| formula | symmetry | case | method | result |
|---|---|---|---|---|
| GaAl3BAs5(100) slab | Imm2 | 3.9 Å film | DFT-HSE06 | theoretical band gap 2.09 eV |
| Ni2ZrGe2 | P4/nmm | Si-for-Ge substitution (5-fold site), 1 in 16 | DFT-HSE06 | energy of substitution -0.60 eV |